compound, space group, system, method, remark, result
polar Pca2₁ ZrO₂ with cation-site Y and anion-site F fractions of 3.12% and 1.56% respectively, -, "zero stress, single Zr₃₁YO₆₃F SQS, homogeneous polarization switching via the tetragonal phase", r2SCAN+rVV10, not checked against measurements, "ΔEsw (switching barrier) 41.5 meV per formula unit; ΔE between final and initial polarization states, E_final − E_initial, with dopants kept on their original sites 3.4 meV per formula unit; spontaneous polarisation along c, taken as half the switched charge 51.7 μC/cm2"
diamond cubic Si, Fd-3m, "Se on Si's site next to interstitial Cl, charge +1", r2SCAN, such values missed their lab check; one k-point can split like atoms by about 0.3 eV; the frozen core may make Si's shifts 10 to 20% too large, "Si 2p binding energy shift relative to defect-free bulk in the initial-state approximation (single atom 4.0 Å from the defect centre) 0.27 eV; initial-state Si 2p core-level shift (CLS) in binding energy vs. pristine bulk, mean over 3 atoms 4.2 Å from the defect centre 0.17 eV; Si 2p binding energy shift relative to defect-free bulk in the initial-state approximation (single atom 4.4 Å from the defect centre) 0.27 eV; initial-state Si 2p core-level shift (CLS) in binding energy vs. pristine bulk, mean over 2 atoms 4.5 Å from the defect centre 0.27 eV"
copper substituting for gallium together with added hydrogen near the amorphous Al₂O₃/amorphous InGaZnO₄ interface, -, 1.9 Å from interface 1 on the amorphous InGaZnO₄ side, HISS, one site in one model; includes a wider rearrangement of the stack; its depth differs with its charge; not checked against measurements, "binding energy Eb referenced to an isolated H atom, positive for a bound state, with the defect charge unchanged at +2 4.24 eV; binding energy Eb referenced to an isolated H atom, positive for a bound state, with the defect charge unchanged at +1 4.11 eV; energy released on binding a free H atom, with the Fermi level at the valence-band maximum of amorphous InGaZnO₄ 5.57 eV; binding energy with respect to atomic H (positive = exothermic binding) at EF = EV + Eg/2 of amorphous InGaZnO₄ 4.68 eV"
LaNi₂In, Pmma, "structure optimized with r2SCAN, axes chosen so that c > a > b", HSE06, -, "(ρ₀λ)_a, constant mean free path 18.1 ×10⁻¹⁶ Ω m²; (ρ₀λ)_b, constant mean free path 15.2 ×10⁻¹⁶ Ω m²; c-axis ρ₀λ figure of merit in the constant-mean-free-path approximation 21.5 ×10⁻¹⁶ Ω m²; ρλ product (constant mean free path, from the direction-averaged conductivity) 17.9 ×10⁻¹⁶ Ω m²"
"monoclinic ZrO₂(1̄11), hydroxylated (4.5 bridging OH per nm²)", -, "reaction [C2H5O]* + Hf(NMe2)4 → NMe2* + [C2H5O]Hf(NMe2)3 (Hf(NMe2)4 = tetrakis(dimethylamido)hafnium) at a full inhibitor layer of ethanol (bound by EtOH + OH* → C2H5O* + H2O; 4.5 per nm²), A = 1.33 nm² per cell", rev-vdW-DF2//r2SCAN+rVV10, "not checked against measurements; from a constrained structure, not a true saddle", energy of the transition state with respect to the separated reactants 1.13 eV; ΔE‡ (from the adsorbed state) 1.67 eV
the reaction Al(CH3)2Cl2* → Al(CH3)2Cl* + Cl* on Al-terminated θ-CuAl2(001), -, -, optB88-vdW//rev-vdW-DF2, the same calculation in rev-vdW-DF2 missed its lab check, reaction barrier measured from the adsorbed reactant 0.18 eV
H₂O on clean Nb(110), -, "coverage 0.81 per nm², reacted: split into OH (on Nb) and H (on Nb), 1 O-H bond opened", vdW-DF2, the same calculation in r2SCAN+rVV10 missed its lab check; other products may be lower, E_ads for reactive adsorption from the gas phase (negative if exothermic) -2.78 eV
amorphous indium gallium zinc oxide with an atomic ratio of In:Ga:Zn = 5:1:3, -, "Zn atom (bonded to 4 O; to 5 O without the defect; 2.24 Å from the defect) at an O vacancy (charge 0; the missing O was bonded to 2 In and 1 Zn; nearest metals In at 1.4 Å, In at 2.1 Å, Zn at 2.2 Å, In at 3.2 Å and Zn at 3.3 Å)", HSE06 on r2SCAN geometries, such values missed their lab check; a learned potential made the glass, zinc-67 quadrupolar coupling C_Q -26.4 MHz
amorphous-phase InGaZnO₄, -, "Ga atom (bonded to 4 O; 2.50 Å from the defect) at interstitial H (charge -1; as a hydroxyl; nearest metals Ga at 2.5 Å, In at 2.7 Å, In at 2.9 Å, In at 2.9 Å and Zn at 3.0 Å)", HSE06 on r2SCAN geometries, "such values missed their lab check; a learned potential made the glass; it may ionize in a larger cell; metals trap two of the electrons, and in HSE06 such forms are almost never as stable as charge +1; includes a lasting rearrangement of the glass", ⁷¹Ga quadrupole coupling constant (C_Q) -23.9 MHz
beta-Si3N4, P63/m, "300 K, relaxation-time approximation", PBEsol (partly with r2SCAN force constants) + Boltzmann transport (3- and 4-phonon and isotope scattering), this method makes the pure crystal's conductivity far too high, phonon frequency f_10 at 10% of the accumulated κph 1.9 THz; phonon frequency f_50 at 50% of the accumulated κph 5.0 THz; phonon frequency f_90 at 90% of the accumulated κph 11 THz
the gas-phase dissociative ionization e⁻ + Si(O)H → SiO + H⁺ + 2 e⁻, -, -, PBE0-D3(BJ)//ωB97X-D3(BJ), not checked against measurements, thermochemical threshold at 0 K 14.68 eV
c-C5H5(a) → c-[CCHCHCHCH](a) + H(a) on NiSi₂(111) (Si-terminated), -, -, harmonic transition-state theory on r2SCAN+rVV10//rev-vdW-DF2, the same calculation in rev-vdW-DF2 missed its lab check on barriers, log10 of the forward rate constant in s⁻¹ at 200 °C 0.2; log10 of the forward rate constant in s⁻¹ at 300 °C 2.3; log10 of the forward rate constant in s⁻¹ at 400 °C 3.7; log10 of the backward rate constant in site⁻¹ s⁻¹ at 300 °C and unit coverages 1.9
amorphous indium gallium zinc oxide with an atomic ratio of In:Ga:Zn = 1:1:2, -, "Zn atom (neighbours O at 1.82, 1.91 and 2.13 Å; nearest metal Ga at 2.73 Å; 1.85 Å from the defect) at an O vacancy (charge +1; the missing O was bonded to 1 In and 3 Zn; nearest metals Zn at 1.9 Å, In at 1.9 Å, Zn at 2.3 Å, Zn at 2.5 Å and Zn at 3.5 Å)", LAK on r2SCAN geometries, not checked against measurements; a learned potential made the glass; the isotropic part lacks core polarization; this form is never the stable one in HSE06, a_iso(⁶⁷Zn) 63.8 MHz; smallest-magnitude principal value of the ⁶⁷Zn hyperfine tensor 50.5 MHz; principal ⁶⁷Zn hyperfine coupling constant of intermediate magnitude 59.2 MHz; principal ⁶⁷Zn hyperfine coupling constant of largest magnitude 81.7 MHz
OH-terminated α-Al₂O₃(0001) with 15.3 bridging OH nm⁻², -, "band of the skeletal bend at C bonded to three C and Hf (mixed with the skeletal bend at CH bonded to two C and Hf; one mode per cell) at the reacting site after the step O-H* + Hf(MeCp)2Me(OMe) → O-Hf(MeCp)2(OMe)* + CH4, in-plane cell area of 1.4 nm²", PBEsol, not checked against measurements; the product may have lower forms, out-of-plane IR intensity per cell 1.6 km/mol
ionizing electron–V(SH)₃ collision producing V(SH)₂ + SH⁺ + 2e in the gas phase, -, -, ωB97M-V//ωB97X-D3(BJ), not checked against measurements, thermochemical threshold at 0 K 13.11 eV
Al₃Li, Pm3̄m, "atomic site-swapping disorder, LRO parameter 0.74, ordered = 1, random = 0", PBEsol, -, density of states at the Fermi level 0.35 states/(eV atom); E − E_perfect per atom 0.019 eV/atom
reaction GeCl₂(OH)(g) → GeCl₂(g) + OH(g), -, -, CCSD(T)//ωB97X-D3(BJ), not checked against measurements, D_0 2.22 eV
4H-SiC, -, "Br-for-C substitution, 4H, hexagonal C site, charge state +3", PBEsol (partly with r2SCAN force constants) + T-matrix, "not checked against measurements; the defect's scattering is probably a little low; a weak resonance can come from the cell's size; from a small supercell, whose images affect the defect strongly", resonant frequency of phonon–defect scattering 4.6 THz
"hydroxylated tetragonal SrTiO3(001), SrO-ended, with 3.3 OH that bridge two Sr and 3.3 lattice OH per nm²", -, "band of the O-H stretch of OH bonded to two Sr (4 modes per cell), in-plane cell area of 1.2 nm²", PBEsol, such values missed their lab check in r2SCAN+rVV10; the real surface's full reconstruction is left out, intensity-weighted mean harmonic frequency 3752 1/cm
V_O near the SiO₂/4H-SiC(112̄0) interface, -, "at a depth of 1.7 Å in amorphous SiO₂ from interface 2, 2-fold coordinated by Si", HSE06, one site in one model; the defect moves or rebonds away from this site; this method missed its lab check, "ε(+2/0) − E_VBM, 4H-SiC 1.09 eV; +2/0 transition level below the CBM of 4H-SiC 2.04 eV; defect level (+2/0) above EV of a-SiO₂ 3.24 eV; E_CBM(a-SiO₂) − ε(+2/0) 4.24 eV"
transition state of the gas-phase reaction Al(CH3CH(CH3)O)(CH3)2 + cyclo[CH2SiH2CH2SiH2] → Al(CH2SiH2CH2SiH2CH3)(CH3CH(CH3)O)(CH3), -, singlet path; second reactant: a molecular model of a carbosilane ring of two Si; surface modeled: a low-k organosilicate, ωB97X-D3(BJ), "another of the model's groups binds in the highest saddle, which may lie too low", imaginary-mode wavenumber (magnitude) 307 1/cm; length of the additional Al-H bond between the two reactants 2.15 Å; Mayer bond order of the extra aluminum–hydrogen bond connecting the two reactant fragments 0.12; length of the additional Al-Si bond between the two reactants 2.56 Å; Mayer bond order of the extra aluminum–silicon bond connecting the two reactant fragments 0.28; total Hirshfeld charge of the reactant 1 fragment 0.00 e
pristine W(110), -, "tetrakis(dimethylamido)zirconium adsorbed on a full inhibitor layer of bis(dimethylamino)dimethylsilane (bound by SiMe2(NMe2)2 → SiC4H12N* + C2H6N*; 1.3 per nm²), less one molecule per cell,, cell footprint 1.48 nm², gas pressure set to 10 Pa", transition-state theory on r2SCAN+rVV10, not checked against measurements; its electronic state is in doubt; with estimated vibrations, "base-10 logarithm of the equilibrium fractional coverage of the intact adsorbate at 250 °C, without reactions 0.0"
H interstitial at the asymmetric 70° (10 6̄ 4̄ 1)/(8 6̄ 2̄ 9̄) grain boundary in hcp Ru, -, "rank 58 among 112 sites, lowest MLIP energy first, solute density 0.99 nm⁻²", r2SCAN + Landauer transport, this method missed its lab check on pure metals' clean boundaries; it moved off that site as it relaxed, change in specific resistance relative to the clean grain boundary 0.008 fΩ m²; RA 0.767 fΩ m²; mean reflection coefficient for electrons arriving from the (10 6̄ 4̄ 1) grain 51.9 %; mean reflection coefficient for electrons arriving from the (8 6̄ 2̄ 9̄) grain 57.7 %; Landauer conductance divided by cross-sectional area 0.7138 ×10¹⁵ S/m²
"atomic H adsorbed on GaAs(100)-(2×2), ending in As-S pairs", -, adsorbate loading of 0.78 per nm², r2SCAN+rVV10, not checked against measurements; a bond of the surface opens, "adsorption energy, negative when adsorption is favourable -1.97 eV; energy of adsorption from half an isolated H₂ molecule 0.37 eV"